DFT results

r²SCAN predicts that Sc4FeZn in P4/mmm, tetragonal (at the lattice parameters of Ti4FeZn) has a density of states within about 0.2 eV of the Fermi level of 0.970 states/eV per atom.
r²SCAN gives SrPd5Ge2 in Immm (at 6 GPa) a density of states within about 0.2 eV of the Fermi level of 0.381 states/eV per atom.
BEEF-vdW predicts that Ba6Ni5O15 in R32, rhombohedral (under an applied pressure of 9 GPa) has a net moment of 0.1 μB per atom.
HISS gives Al (aluminum) a density of states within about 0.2 eV of the Fermi level of 0.330 states/eV per atom and a mean Fermi velocity of 16.51 10⁵ m/s.
r2SCAN-L predicts that HfMnCoPt in Pmmm, orthorhombic ((001) plane strained biaxially by +1%) has a net moment of 1.0 μB per atom.
r²SCAN gives PrAg7O12 in Im-3, cubic (ε = +2.25% along [110], all other strain components zero) a density of states within about 0.4 eV of the Fermi level of 0.324 states/eV per atom, an energy relative to the unstrained cell of 3.902 meV/atom and a uniaxial stress, positive in tension of 4.809 GPa.
PET-OMAD-S (machine-learned potential) gives Ba2Y2S5 in Ima2, orthorhombic a lowest optical phonon at the zone centre (negative if imaginary) of 52.89 cm⁻¹.
GGA-PBEsol predicts that ScTiHfN in P-3m1, trigonal has a volume of 16 Å³ per atom.